{"compound": "homogeneous gas reaction in which RhF₆ and SiH₂I₂ swap ligands to yield RhF₅I and SiH₂FI", "method": "ωB97X-D3(BJ)", "Rh-F distance (reacting bond in the first reactant) [Å]": 1.81, "Rh-F Mayer bond order (reacting bond in the first reactant)": 0.90, "Hirshfeld charge on the Rh in the first reactant [e]": 1.05, "Si-I distance (reacting bond in the second reactant) [Å]": 2.41, "Si-I Mayer bond order (reacting bond in the second reactant)": 1.18, "Hirshfeld charge on the Si in the second reactant [e]": 0.24}